Q: What does DD-PBE0 give for interstitial H in amorphous In-Ga-Zn oxide (In:Ga:Zn = 1:2:1) (171-atom sample no. 2, Fermi level at the conduction band minimum, against ½H2) (remark: a learned potential made the glass; not checked against measurements)?
A: The formation energy E^f[X^q] of the lowest-energy site, q = +1 is -0.53 eV and the formation energy at the most stable site in charge state -1 (hydride only at charge -1) is 0.13 eV.

Task: estimate the HSE06 result for interstitial H in a non-crystalline In-Ga-Zn mixed oxide (In:Ga:Zn = 10:1:1 by moles of metal) (177-atom sample no. 6, Fermi level at the conduction band minimum, against ½H2) (remark: a learned potential made the glass; not checked against measurements).
Answer: formation energy E^f[X^q] of the lowest-energy site, q = +1 -1.57 eV and formation energy at the most stable site in charge state -1 (hydride only at charge -1) 0.68 eV

Q: What does r2SCAN give for hydrogen interstitial defect in a-Ga-Zn-O, Ga/Zn = 5/1 (174-atom sample no. 6, Fermi level at the conduction band minimum, against ½H2) (remark: a learned potential made the glass; not checked against measurements)?
A: The formation energy E^f[X^q] of the lowest-energy site, q = +1 is -1.00 eV and the formation energy at the most stable site in charge state -1 (hydride only at charge -1) is 0.26 eV.

Task: estimate the HSE06 result for interstitial H in a non-crystalline In-Ga-Zn mixed oxide (In:Ga:Zn = 2:3:1 by moles of metal) (174-atom sample no. 6, Fermi level at the conduction band minimum, against ½H2) (remark: a learned potential made the glass; not checked against measurements).
Answer: formation energy E^f[X^q] of the lowest-energy site, q = +1 -0.93 eV and formation energy at the most stable site in charge state -1 (hydride only at charge -1) 0.34 eV

Task: estimate the HSE06 (relaxed in HSE06) result for an O vacancy in amorphous In-Zn oxide (In:Zn = 1:3) (153-atom sample no. 7, Fermi level at the conduction band minimum, against ½O2) (remark: a learned potential made the glass; not checked against measurements).
Answer: formation energy E^f[X^q] of the lowest-energy site, q = +2 1.19 eV and formation energy E^f[X^q] of the lowest-energy site, q = 0 1.82 eV

Q: What does r2SCAN give for interstitial H in amorphous InGaZnO4 of low density (5.53 g/cm³) (168-atom sample no. 5, Fermi level at the conduction band minimum, against ½H2) (remark: a learned potential made the glass; not checked against measurements)?
A: The formation energy E^f[X^q] of the lowest-energy site, q = +1 is -1.39 eV and the formation energy at the most stable site in charge state -1 (hydride only at charge -1) is 0.25 eV.

Q: What does r2SCAN give for an O vacancy in amorphous In-Zn oxide (In:Zn = 2:1) (168-atom sample no. 3, Fermi level at the conduction band minimum, against ½O2) (remark: a learned potential made the glass; not checked against measurements; the neutral vacancy may ionise in a larger cell)?
A: The formation energy E^f[X^q] of the lowest-energy site, q = 0 is 2.11 eV.

Task: estimate the r2SCAN result for hydrogen interstitial defect in a-In-Ga-O, In/Ga = 3/1 (180-atom sample no. 7, Fermi level at the conduction band minimum, against ½H2) (remark: a learned potential made the glass; not checked against measurements).
Answer: formation energy E^f[X^q] of the lowest-energy site, q = +1 -1.39 eV and formation energy at the most stable site in charge state -1 (hydride only at charge -1) 1.17 eV

Task: estimate the HSE06 result for oxygen vacancy (V_O) in amorphous indium gallium zinc oxide with In:Ga:Zn = 4:1:1 (174-atom sample no. 4, Fermi level at the conduction band minimum, against ½O2) (remark: a learned potential made the glass; not checked against measurements).
Answer: formation energy E^f[X^q] of the lowest-energy site, q = 0 2.50 eV

Task: estimate the r2SCAN result for O-vacancy defect in an a-In-Zn-O film composition of In:Zn = 1:5 (atomic) (150-atom sample no. 2, Fermi level at the conduction band minimum, against ½O2) (remark: a learned potential made the glass; not checked against measurements).
Answer: formation energy E^f[X^q] of the lowest-energy site, q = +2 1.22 eV and formation energy E^f[X^q] of the lowest-energy site, q = 0 2.83 eV

Task: estimate the HISS result for interstitial H in amorphous In-Ga-Zn oxide (In:Ga:Zn = 2:1:3) (162-atom sample no. 4, Fermi level at the conduction band minimum, against ½H2) (remark: a learned potential made the glass; not checked against measurements).
Answer: formation energy E^f[X^q] of the lowest-energy site, q = +1 -1.15 eV and formation energy at the most stable site in charge state -1 (hydride only at charge -1) 0.49 eV

Q: What does r2SCAN give for hydrogen interstitial defect in a-In-Zn-O, In/Zn = 5/1 (174-atom sample no. 2, Fermi level at the conduction band minimum, against ½H2) (remark: a learned potential made the glass; not checked against measurements; the trap may ionise in a larger cell)?
A: The lowest formation energy over all sites for a hydroxyl next to two trapped electrons at charge -1 is 0.67 eV.

Q: What does HISS give for interstitial H in amorphous In-Ga oxide (In:Ga = 2:1) (180-atom sample no. 4, Fermi level at the conduction band minimum, against ½H2) (remark: a learned potential made the glass; not checked against measurements)?
A: The formation energy E^f[X^q] of the lowest-energy site, q = +1 is -0.79 eV and the formation energy at the most stable site in charge state -1 (hydride only at charge -1) is 0.10 eV.

Q: What does HSE06 (relaxed in HSE06) give for interstitial H in amorphous In-Ga oxide (In:Ga = 1:5) (mean over samples, Fermi level at the conduction band minimum, against ½H2) (remark: a learned potential made the glass; not checked against measurements)?
A: The formation energy E^f[X^q] of the lowest-energy site, q = +1 is -0.59 eV and the formation energy at the most stable site in charge state -1 (hydride only at charge -1) is 0.40 eV.

Task: estimate the DD-PBE0 result for an O vacancy in amorphous In-Zn oxide (In:Zn = 1:1) (162-atom sample no. 5, Fermi level at the conduction band minimum, against ½O2) (remark: a learned potential made the glass; not checked against measurements).
Answer: formation energy E^f[X^q] of the lowest-energy site, q = 0 2.53 eV

Task: estimate the DD-PBE0 result for O-vacancy defect in an a-In-Ga-O film composition of In:Ga = 1:2 (atomic) (180-atom sample no. 4, Fermi level at the conduction band minimum, against ½O2) (remark: a learned potential made the glass; not checked against measurements).
Answer: formation energy E^f[X^q] of the lowest-energy site, q = 0 2.77 eV